crystal & space group & system & experiment & method & remark & magnetic moment [μB/atom] \\
\hline
CoFeV$_{10}$ & I4/mmm & cell parameters taken from Nb$_{10}$FeCo & - & r2SCAN meta-GGA & doubtful & 0.45 \\
FeTi2Ga2 & P4/mbm & +3% biaxial strain in the (001) plane & - & PBEsol+SOC & - & 0.19 \\
MnSn4 & Fmmm & - & - & GGA-PBEsol & - & 0.00 \\
Fe$_7$InN$_2$ & P4/mmm & - & - & SOGGA & - & 1.24 \\
Br$_6$OsTl & R$\bar{3}$m & uniaxial [11$\bar{2}$0] strain of +1.5% & - & GGA-PBEsol & - & 0.00 \\
O$_6$TaTi$_2$ & P312 & - & - & GGA-PBEsol & - & 0.08 \\
CrIrNiTa & Pmmm & - & - & GGA-PBEsol & - & 0.03 \\
FeLaO$_3$ & Imma & - & FeLaO3 (orthorhombic perovskite, Pnma): saturation moment per atom 0.0088 μB (single crystal, in a saturating field, weak ferromagnetic moment of canted antiferromagnet, bulk) & HSE06 hybrid DFT & - & 1.00 \\